First-principles data

1. Cd2SeTe (11-20) surface in P3m1, 9.1 Å thin film: SevenNet-0 (machine-learned potential) surface energy σ 0.15 J m⁻²
2. Fe-Ni compound Fe3Ni2 in I4/mmm, (110) surface plane, 5.3 Å thin film: DFT (PBE) DOS within ~0.2 eV of EF 1.069 states/eV per atom, spin polarization near the Fermi level -68.46 %, largest local magnetic moment (spin contribution) 2.969 μB
3. Mn-Co-Au-Al compound Mn2CoAuAl4 in Pmmm: DFT (PBEsol) computed energy gap 0.00 eV
4. silver tantalum sulfide AgTaS3 in Cmcm, (110) surface plane, 9.7 Å thin film: r2SCAN meta-GGA E_vac − E_CBM 5.11 eV
5. NaCoOTe in R3m, (11-20) surface, 9.8 Å film: DFT (PBEsol) (remark: doubtful: the cells may differ in a second way, such as a distortion that only some of them made, so their differences needn't come from the stated change) net magnetic moment μ 0.50 μB per atom
6. CNb2S in Imm2: PET-MAD-S 1.6 (machine-learned potential) V/N 13.5 Å³ per atom
7. Ag-Cu-Sn compound Ag2CuSn in Pm: DFT (PBEsol) a-axis length 5.045 angstrom, b-axis lattice constant 4.582 angstrom, cell length c 5.818 angstrom, density ρ 9.832 g cm⁻³, mean NN distance 2.764 angstrom, angle between the a and c axes of the conventional cell 91.41 °
8. Al2In2Se3Te3, Br dopant on a Te site (next to 1 Al and 2 In) in a sheet, 1/6 substitution: DFT (PBE) a-axis length 3.925 angstrom, b-axis lattice constant 7.157 angstrom, thickness excluding van der Waals radii 7.033 angstrom, mean distance between the dopant and its 3 nearest neighbours 3.054 angstrom, per-atom area change ΔA/A0 -0.893 %